First-principles data

Compound & Symmetry & Case & Functional & Result \\
\hline
copper gallium telluride(11-20) surface & P3m1 & 4.2 Å slab & LDA & E_vac − E_CBM 3.56 eV \\
Cu8Ge & I4/mmm & - & vdW-DF3-opt1 & computed band gap 0.00 eV \\
Bi2Te3-type indium(III) telluride & - & Si_Te (6-fold site), 1 out of 21 & r²SCAN+D3(BJ) & DOS near EF (about ±0.4 eV) 0.428 states/eV per atom \\
Ba2Pt6AlP & R-3m & neutral Al_Pt, simulation box of 30 atoms & r²SCAN & DOS near EF (about ±0.4 eV) 0.354 states/eV per atom \\